## a free-standing (101) film of 6 cation layers cut from tetragonal (P42/nmc) ZrO2, indexed on a 3.6 × 3.6 × 5.2 Å cell, 1×2 cell, bare, doped with 1 Si for Zr per 91 Å² cell, dopants in the second cation layer
one-shot HSE06 on r2SCAN+rVV10 orbitals and geometries results
remark: not checked against measurements; the k-mesh can miss a band edge
ionisation energy (face near the dopants): 7.92 eV
ionisation energy (far face): 7.84 eV
electron affinity (face near the dopants): 2.43 eV
electron affinity (far face): 2.35 eV
calculated band gap (counting any surface states): 5.49 eV

## free-standing GeO2 in the rutile structure (P42/mnm, (110) slab, thickness = 4 cation layers), 2×1 cell, with 2 HCl taken up on each face per 36 Å² cell
one-shot HSE06 on r2SCAN+rVV10 orbitals and geometries results
remark: this method missed its lab check; sensitive to the arrangement of H; the k-mesh can miss a band edge
ionisation energy (from the bulk band edge, mean of both faces): 8.77 eV

## unsupported 6-cation-layer (100) slab cleaved from ferroelectric o-ZrO2 (Pca21), polar axis c, 1×2 cell, bare, doped with 1 Sn for Zr per 51 Å² cell, dopants in the second cation layer
one-shot HSE06 on r2SCAN+rVV10 orbitals and geometries results
remark: not checked against measurements; the k-mesh can miss a band edge
ionisation energy (face near the dopants): 8.35 eV
ionisation energy (far face): 8.16 eV
electron affinity (face near the dopants): 3.32 eV
electron affinity (far face): 3.13 eV
calculated band gap (counting any surface states): 5.03 eV

## polar o-HfO2 (100) (bulk Pmn2_1, free-standing slab, 8 cation layers), indexed on a 3.4 × 5.1 × 3.8 Å cell, with 2 H2O taken up on each face per 39 Å² cell
r2SCAN+rVV10 results
remark: not checked against measurements; sensitive to the arrangement of H; the k-mesh can miss a band edge
ionisation energy (mean of both faces): 7.00 eV
electron affinity (mean of both faces): 2.52 eV
calculated band gap (counting any surface states): 4.47 eV

## unsupported 6-cation-layer (100) slab cleaved from ferroelectric o-ZrO2 (Pca21), polar axis c, 1×2 cell, bare, doped with 1 Be for Zr and 1 O vacancy per 51 Å² cell, dopants in the middle layers
one-shot HSE06 on r2SCAN+rVV10 orbitals and geometries results
remark: not checked against measurements; the doped film is only metastable; the k-mesh can miss a band edge
ionisation energy (face with the higher vacuum level): 8.35 eV
ionisation energy (face with the lower vacuum level): 8.13 eV
electron affinity (face with the higher vacuum level): 3.33 eV
electron affinity (face with the lower vacuum level): 3.12 eV
calculated band gap (counting any surface states): 5.02 eV

## freestanding ZrO2 membrane with (-111) faces and 6 cation layers, derived from the monoclinic P21/c polymorph, 2×1 cell, bare, doped with 2 La for Zr and 1 O vacancy per 89 Å² cell, dopants in the second cation layer
r2SCAN+rVV10 results
remark: not checked against measurements; the k-mesh can miss a band edge
ionisation energy (face near the dopants): 6.65 eV
ionisation energy (far face): 6.82 eV
electron affinity (face near the dopants): 2.99 eV
electron affinity (far face): 3.16 eV
calculated band gap (counting any surface states): 3.66 eV

## a free-standing (101) film of 6 cation layers cut from tetragonal (P42/nmc) Hf0.5Zr0.5O2, indexed on a 3.6 × 3.6 × 5.2 Å cell, Hf and Zr in alternate planes, 1×2 cell, bare, doped with 2 Y for Hf and 1 O vacancy per 90 Å² cell, dopants in the second cation layer at the face with the lower vacuum level before doping
r2SCAN+rVV10 results
remark: not checked against measurements; the k-mesh can miss a band edge
ionisation energy (face with the higher vacuum level before doping): 7.30 eV
ionisation energy (face with the lower vacuum level before doping): 6.95 eV
electron affinity (face with the higher vacuum level before doping): 2.82 eV
electron affinity (face with the lower vacuum level before doping): 2.47 eV
calculated band gap (counting any surface states): 4.47 eV

## a free-standing (001) film of 6 cation layers cut from monoclinic (P21/c) ZrO2, 2×1 cell, bare, doped with 1 Hf for Zr per 54 Å² cell, dopants in the middle layers
r2SCAN+rVV10 results
remark: not checked against measurements; the k-mesh can miss a band edge
ionisation energy (mean of both faces): 8.11 eV
electron affinity (mean of both faces): 3.83 eV
calculated band gap (counting any surface states): 4.28 eV

## a free-standing (101) film of 6 cation layers cut from tetragonal (P42/nmc) ZrO2, indexed on a 3.6 × 3.6 × 5.2 Å cell, with 2 H2O taken up on each face, doped with 1 Ge for Zr per 45 Å² cell, dopants in the outermost cation layer
one-shot HSE06 on r2SCAN+rVV10 orbitals and geometries results
remark: not checked against measurements; sensitive to the arrangement of H; the k-mesh can miss a band edge
ionisation energy (face near the dopants): 7.98 eV
ionisation energy (far face): 7.64 eV
electron affinity (face near the dopants): 2.11 eV
electron affinity (far face): 1.77 eV
calculated band gap (counting any surface states): 5.87 eV

## free-standing (-201) nanosheet of β-Ga2O3 (C2/m) containing 4 layers of cations, indexed on a 12.2 × 3.0 × 5.8 Å cell, bare
HSE06 on r2SCAN+rVV10 geometries results
remark: this method missed its lab check; the k-mesh can miss a band edge
ionisation energy (from the bulk band edge, mean of both faces): 8.90 eV

## freestanding Hf0.5Zr0.5O2 membrane with (001) faces and 6 cation layers, derived from the monoclinic P21/c polymorph, Hf and Zr in alternate planes, 2×1 cell, bare, doped with 1 Ba for Hf and 1 O vacancy per 53 Å² cell, dopants in the outermost cation layer at the face with the lower vacuum level before doping
r2SCAN+rVV10 results
remark: not checked against measurements; includes a lasting rearrangement of the host; the k-mesh can miss a band edge
ionisation energy (face with the higher vacuum level before doping): 7.94 eV
ionisation energy (face with the lower vacuum level before doping): 5.69 eV
electron affinity (face with the higher vacuum level before doping): 4.24 eV
electron affinity (face with the lower vacuum level before doping): 1.99 eV
calculated band gap (counting any surface states): 3.70 eV

## free-standing (100)-oriented anatase TiO2 film (I41/amd, 8 cation layers thick), 2×1 cell, with 4 NH3 taken up on each face per 72 Å² cell
one-shot HSE06 on r2SCAN+rVV10 orbitals and geometries results
remark: not checked against measurements; sensitive to the arrangement of H; the k-mesh can miss a band edge
ionisation energy (mean of both faces): 5.57 eV

## a free-standing (101) film of 6 cation layers cut from anatase (I41/amd) TiO2, 2×1 cell, bare, doped with 2 Sc for Ti and 1 O vacancy per 39 Å² cell, dopants in the second cation layer
r2SCAN+rVV10 results
remark: not checked against measurements; the k-mesh can miss a band edge
ionisation energy (face near the dopants): 7.15 eV
ionisation energy (far face): 7.68 eV
electron affinity (face near the dopants): 4.51 eV
electron affinity (far face): 5.04 eV
calculated band gap (counting any surface states): 2.64 eV

## freestanding HfO2 membrane with (111) faces and 6 cation layers, derived from the monoclinic P21/c polymorph, bare, doped with 1 Si for Hf per 49 Å² cell, dopants in the outermost cation layer
one-shot HSE06 on r2SCAN+rVV10 orbitals and geometries results
remark: not checked against measurements; the k-mesh can miss a band edge
ionisation energy (face near the dopants): 8.06 eV
ionisation energy (far face): 7.74 eV
electron affinity (face near the dopants): 2.52 eV
electron affinity (far face): 2.19 eV
calculated band gap (counting any surface states): 5.54 eV

## a free-standing (111) film of 6 cation layers cut from monoclinic (P21/c) HfO2, bare, doped with 1 La for Hf and 1 interstitial H per 49 Å² cell, dopants in the middle layers
r2SCAN+rVV10 results
remark: not checked against measurements; the k-mesh can miss a band edge
ionisation energy (face with the higher vacuum level): 7.17 eV
ionisation energy (face with the lower vacuum level): 7.11 eV
electron affinity (face with the higher vacuum level): 2.69 eV
electron affinity (face with the lower vacuum level): 2.64 eV
calculated band gap (counting any surface states): 4.48 eV

## free-standing (010) slab of nonpolar orthorhombic (Pbcn) ZrO2 with 8 cation layers, indexed on a 5.0 × 5.6 × 5.2 Å cell, bare
r2SCAN+rVV10 results
remark: not checked against measurements; the Pbcn crystal isn't quite a minimum; it may have no barrier to the lower form; only metastable; the k-mesh can miss a band edge
ionisation energy (mean of both faces): 4.51 eV
electron affinity (mean of both faces): 1.33 eV
calculated band gap (counting any surface states): 3.19 eV